WC run on Ti3NbPd8 [Immm] (remark: doubtful: it includes the strain energy of another functional's geometry) finished: mixing energy relative to NbPd2 and TiPd2 in the I4/mmm structure = -7.112 meV atom⁻¹